Calculated properties

r²SCAN predicts that Li<sub>4</sub>InTcO<sub>6</sub> [C2] has a hole mass along the b-axis of 3.0 mₑ, a m<sub>h</sub>* (8° from a) of 4.2 mₑ and an effective mass of holes at 8° to the ab-plane normal of 6.4 mₑ.

r2SCAN+rVV10 gives C4H6CdN8S2 [P21/c] a c-axis hole mass m<sub>h</sub>,c of 0.71 mₑ, a hole mass along the b-axis of 5.1 mₑ and an effective hole mass m<sub>h</sub> along the reciprocal axis a* of 50 mₑ.

r2SCAN+rVV10 predicts that KGa<sub>3</sub>Br<sub>8</sub> [C2/m] has a hole mass along the b-axis of 2.7 mₑ, a hole effective mass at 13° from [101] of 3.1 mₑ and a hole effective mass at 14° from [10−1] of 13 mₑ.

r²SCAN gives Na2Ba4Mo2O11 [Amm2] a c-axis hole mass m<sub>h</sub>,c of 3.6 mₑ, a hole mass along the b-axis of 4.3 mₑ and a m*<sub>h</sub>,a of 15 mₑ.

r2SCAN+rVV10 gives NH4Sn(HPO4)F [Pnma] a m*<sub>h</sub>,a of 1.7 mₑ and a hole mass along the b-axis of 1.9 mₑ.

r²SCAN predicts that CuZnAs<sub>2</sub>O<sub>7</sub> [P2<sub>1</sub>/c] has an effective hole mass m<sub>h</sub> along the reciprocal axis a* of 27 mₑ, a hole mass along the b-axis of 40 mₑ and a c-axis hole mass m<sub>h</sub>,c of 44 mₑ.

r2SCAN+rVV10 predicts that Li<sub>3</sub>Tl<sub>3</sub>CdCl<sub>8</sub> [R-3m] has an effective mass of holes in the a–b plane of 3.0 mₑ and a c-axis hole mass m<sub>h</sub>,c of 0.38 mₑ.

r2SCAN+U predicts that CoCrF<sub>6</sub> [P-1] has a m<sub>h</sub>* (14° from c) of 4.9 mₑ, a hole effective mass at 15° from [1−10] of 10 mₑ and a hole effective mass at 8° from [11−1] of 31 mₑ.

r2SCAN+U predicts that Li<sub>2</sub>Fe(PO<sub>4</sub>)<sub>2</sub> [P-1] has a hole effective mass at 27° from [1−11] of 1.3 mₑ and a hole effective mass at 24° from [1−1−1] of 30 mₑ.

r2SCAN+U predicts that Ca<sub>2</sub>TaMoO<sub>6</sub> [P2<sub>1</sub>/c] has a hole mass along the b-axis of 2.2 mₑ, a m<sub>h</sub>* (2° from a) of 3.4 mₑ and an effective mass of holes at 2° to the ab-plane normal of 32 mₑ.

r2SCAN+U predicts that Pr2ZnMnO6 [C2/m] has a hole mass along the b-axis of 0.73 mₑ, a m<sub>h</sub>* (4° from c) of 1.0 mₑ and a valence-band hole effective mass at an angle of 4° to the reciprocal axis a* of 17 mₑ.

r2SCAN+rVV10 predicts that K2NbI4Br2 [C2/m] has a hole mass along the b-axis of 4.6 mₑ and an effective mass of holes at 2° to the ab-plane normal of 4.7 mₑ.